First-principles data

La1 O2 Se1 Y1 (I4mm, No. 107)
functional: DFT-r2SCAN
static dielectric constant ε_0: 27.9

In2 S1 Se1 (P2/m, No. 10)
functional: DFT (LDA)
remark: doubtful: it relaxed to a cell whose proportions differ from the given one's by over 8%
static dielectric constant ε_0: 23.5

antiferroelectric KCN
functional: r2SCAN+D3(BJ)
static dielectric constant ε_0: 4.2
observed: KCN (Fm-3m): static permittivity 6.15 (298 K, at 2 MHz)

Bi1 La1 Na2 S3 Te1 (Pm, No. 6)
functional: DFT-r2SCAN
static dielectric constant ε_0: 26.7

KNa2SbSe3S (Cm)
functional: DFT-r2SCAN
static dielectric constant ε_0: 10.7

Cl1 Cs1 O6 Ti1 (P312, No. 149), +2.4% biaxial strain in the (0001) plane, other dimensions held
functional: DFT-r2SCAN
static dielectric constant ε_0: 14.0

NaAg3HfSe4 (P-43m)
functional: DFT (LDA)
static dielectric constant ε_0: 7.4

Mg3 S1 Te2 (Cc, No. 9), +0.75% biaxial strain in the (001) plane
functional: DFT-r2SCAN
static dielectric constant ε_0: 7.3

Ac1 Br1 S1 (P4/nmm, No. 129), -2.4% uniaxial strain along [001]
functional: DFT-PBEsol
static dielectric constant ε_0: 12.0

Cs2GaCl5 (I4mm)
functional: BLYP
static dielectric constant ε_0: 7.3

Cd2 Pb1 Rb2 Se4 (C2/m, No. 12), +1% uniaxial strain along [010]
functional: DFT-PBEsol
static dielectric constant ε_0: 21.1

C (Fd-3m, No. 227), +3.38% shear strain between [001] and [110]
functional: DFT-PBEsol
static dielectric constant ε_0: 5.9
observed: unstrained C (diamond, Fd-3m): static permittivity 5.58